Calculated properties

* AlCl* on Mo(111): optB88-vdW//rev-vdW-DF2 (remark: the same calculation in rev-vdW-DF2 missed its lab check on binding energies; some starts fell apart, so it may be short-lived) harmonic free energy of adsorption at 10 Pa and 200 °C -2.20 eV, harmonic free energy of adsorption at 10 Pa and 300 °C -1.96 eV, harmonic free energy of adsorption at 10 Pa and 400 °C -1.72 eV
* Al(C₂H₅)₂Cl on Al-terminated RuAl(100): optB88-vdW//rev-vdW-DF2 (remark: the same calculation in rev-vdW-DF2 missed its lab check on binding energies) harmonic free energy of adsorption at 10 Pa and 200 °C -0.52 eV, harmonic free energy of adsorption at 10 Pa and 300 °C -0.22 eV, harmonic free energy of adsorption at 10 Pa and 400 °C 0.08 eV
* H₂O adsorbed on an aluminum-terminated γ-TiAl(110) slab: rev-vdW-DF2 (remark: this method missed its lab check on binding energies) harmonic free energy of adsorption at 10 Pa and 200 °C 0.49 eV, harmonic free energy of adsorption at 10 Pa and 300 °C 0.69 eV, harmonic free energy of adsorption at 10 Pa and 400 °C 0.89 eV
* AlH₂[CH3C(NCH3)2] adsorbate on the (0001) facet of Ru, Me-amd: N,N'-dimethylacetamidinate: optB88-vdW//rev-vdW-DF2 (remark: the same calculation in rev-vdW-DF2 missed its lab check on binding energies; some starts fell apart, so it may be short-lived) harmonic free energy of adsorption at 10 Pa and 200 °C -2.16 eV, harmonic free energy of adsorption at 10 Pa and 300 °C -1.90 eV, harmonic free energy of adsorption at 10 Pa and 400 °C -1.63 eV
* cyclo[CH2CH2CH2CH2CH2CH2] adsorbed on Si-terminated tetragonal WSi2(112): rev-vdW-DF2 (remark: this method missed its lab check on binding energies) harmonic free energy of adsorption at 10 Pa and 200 °C 0.65 eV, harmonic free energy of adsorption at 10 Pa and 300 °C 0.87 eV, harmonic free energy of adsorption at 10 Pa and 400 °C 1.09 eV
* HF adsorbate on the silicon-terminated (111) face of TiSi₂ in the C54 structure: rev-vdW-DF2 (remark: this method missed its lab check on binding energies) harmonic free energy of adsorption at 10 Pa and 200 °C 0.71 eV, harmonic free energy of adsorption at 10 Pa and 300 °C 0.90 eV, harmonic free energy of adsorption at 10 Pa and 400 °C 1.08 eV
* cyclo[CH(SiCl3)CHCHCHCH] adsorbed on Si-terminated hexagonal MoSi2(10-11): r2SCAN+rVV10//rev-vdW-DF2 (remark: the same calculation in rev-vdW-DF2 missed its lab check on binding energies) harmonic free energy of adsorption at 10 Pa and 200 °C -0.08 eV, harmonic free energy of adsorption at 10 Pa and 300 °C 0.21 eV, harmonic free energy of adsorption at 10 Pa and 400 °C 0.51 eV
* NH₃ adsorbed on Ru/Si-terminated CsCl-type RuSi(110): rev-vdW-DF2 (remark: this method missed its lab check on binding energies) harmonic free energy of adsorption at 10 Pa and 200 °C 0.14 eV, harmonic free energy of adsorption at 10 Pa and 300 °C 0.36 eV, harmonic free energy of adsorption at 10 Pa and 400 °C 0.57 eV
* CH₃CH₂CH₃* on Rh(211): r2SCAN+rVV10//rev-vdW-DF2 (remark: the same calculation in rev-vdW-DF2 missed its lab check on binding energies; the slab's lower magnetic state isn't used) harmonic free energy of adsorption at 10 Pa and 200 °C 0.36 eV, harmonic free energy of adsorption at 10 Pa and 300 °C 0.58 eV, harmonic free energy of adsorption at 10 Pa and 400 °C 0.81 eV
* TaI₄ on N-terminated ε-TaN(10-11): RPBE//rev-vdW-DF2 (remark: the same calculation in rev-vdW-DF2 missed its lab check on binding energies; some starts fell apart, so it may be short-lived) harmonic free energy of adsorption at 10 Pa and 200 °C -1.90 eV, harmonic free energy of adsorption at 10 Pa and 300 °C -1.61 eV, harmonic free energy of adsorption at 10 Pa and 400 °C -1.32 eV
* CH₃* on Ir(111): r2SCAN+rVV10//rev-vdW-DF2 (remark: the same calculation in rev-vdW-DF2 missed its lab check on binding energies) harmonic free energy of adsorption at 10 Pa and 200 °C -0.97 eV, harmonic free energy of adsorption at 10 Pa and 300 °C -0.74 eV, harmonic free energy of adsorption at 10 Pa and 400 °C -0.52 eV
* adsorbed AlCl₃ on Al-terminated θ-CuAl₂(001): RPBE//rev-vdW-DF2 (remark: the same calculation in rev-vdW-DF2 missed its lab check on binding energies) harmonic free energy of adsorption at 10 Pa and 200 °C 0.11 eV, harmonic free energy of adsorption at 10 Pa and 300 °C 0.36 eV, harmonic free energy of adsorption at 10 Pa and 400 °C 0.60 eV